Calculated properties

Calculations on YMg4Ag2 (space group Cmmm, no. 65) with DFT (r2SCAN) yield an ε_2 at 0.5 eV excluding the intraband (Drude) term of 76, an ε_2 at 0.75 eV excluding the intraband (Drude) term of 36, an ε_2 at 1 eV excluding the intraband (Drude) term of 15, an ε_2 at 1.25 eV excluding the intraband (Drude) term of 14, an ε_2 at 1.5 eV excluding the intraband (Drude) term of 16 and an ε_2 at 2 eV excluding the intraband (Drude) term of 16. With r²SCAN+rVV10, we obtain for C5H5CuN3O5 (space group Pnma) a mean Bader basin volume V_Bader of Cu of 9.9 Å3, a mean Bader basin volume V_Bader of C of 8.9 Å3, a mean Bader basin volume V_Bader of O of 15.4 Å3, a mean Bader basin volume V_Bader of N of 10.3 Å3 and a mean Bader basin volume V_Bader of H of 5.1 Å3.